NaLiCd3O4 [Cm] was studied in r²SCAN, where its m_e* equals 0.23 mₑ. rhombohedral Mg2Zn3STe4 [#160] was studied in rev-vdW-DF2, where its m_e* equals 0.11 mₑ. Sn2TiS3Se3 [P3m1] was studied in HSE06+D3(BJ), where its m_e* equals 0.70 mₑ. Within AM05, cubic ZnY2O4 [#227] is found to have a m_e* of 0.34 mₑ. Within LAK, cubic CsRbNaAlH6 [#216] is found to have a m_e* of 0.40 mₑ. Within r²SCAN, monoclinic LuScGe2O7 [#5] is found to have a m_e* of 0.45 mₑ. tetragonal SrS3 [#113] was studied in PBEsol, where its m_e* equals 0.54 mₑ. Within vdW-DF-cx, orthorhombic BaCdLa2O5 [#71] is found to have a m_e* of 0.81 mₑ.